Simulation summary

We ran optB88-vdW on Pb substituting for Si (site 1 of 3) in Y2Ir3Si5 (C2/c) (1 in 20) (remark: doubtful: it includes the strain energy of another functional's geometry) and found that its substitution energy is 3.2 eV.

When a (110)-oriented surface of Sc5SnBi4 (#87) (6.6 Å film) is calculated with DFT-PBEsol, the work function is 4.4 eV.

We ran DFT-PBEsol on a (101) surface slab of ScTa2Ga4 (about 13 Å thick (on the ordered crystal's own axes), with Al for the outermost Ga) and found that its work function is 4.6 eV.

We ran TASK on Hf substituting for Ba in rock-salt BaO (Fm-3m) (1 in 16) and found that its calculated widest gap near the Fermi level is 3.009 eV and its calculated gap between filled and empty levels is 0.000 eV. In experiments on undoped BaO (cubic, Fm-3m), the band gap is 3.8 eV (300 K).

When the (11-20) surface of HgMgTe2 (R3m) (9.2 Å film) is calculated with WC (remark: doubtful: it includes the strain energy of another functional's geometry), the surface energy is 0.3 J/m2.

We ran TASK on a (110)-oriented surface of Fe2Pd3Au (#123) (7.7 Å film) (remark: doubtful) and found that its spin polarisation near the Fermi level is -57.88 %.

We ran TM on V_Fe^0 in FeAl5 (#140) (24-atom cell, Al-rich) (remark: doubtful: it includes the strain energy of another functional's geometry) and found that its defect formation energy is 1.2 eV.

We ran DFT-r2SCAN on S_O in YAsO (#8) (1 in 10) and found that its density of states within about 0.4 eV of the Fermi level is 0.141 states/eV per atom.

When a (001)-oriented surface of ScSbO4 (#14) (13.2 Å film) is calculated with DFT-PBEsol, the surface energy is 1.4 J/m2.

When HfTi2VSe8 (#10) is calculated with PBEsol+DMFT, the largest lasting moment of a d shell in the paramagnet is 1.248 μB, the largest instantaneous moment of a d shell is 2.059 μB and the mass enhancement of the quasiparticles is 1.930.

When a (110)-oriented surface of BaLa2Zn3 (#123) (10.7 Å film) is calculated with DFT-r2SCAN, the work function is 2.7 eV.

When a (001)-oriented surface of Hf2IrPd (#63) (8.6 Å film) is calculated with N12 (remark: doubtful: it includes the strain energy of another functional's geometry), the surface energy is 2.0 J/m2.